Ag₂VO₄ [P-1]
functional: r2SCAN
E_f: -1.4 eV/atom

Mn₃O₅ [P2/c], double counting: following, kelvin: 600
functional: PBEsol+DMFT at 600 K
magnetic-ion contribution to the states at the poorer edge of that gap: 58 %

SrAg2SiS4 [I-42m]
functional: HSE06
calculated smallest direct gap: 2.34 eV

Rb₂MnTe₂ [Ibam]
functional: r2SCAN+rVV10
bulk modulus B: 19 GPa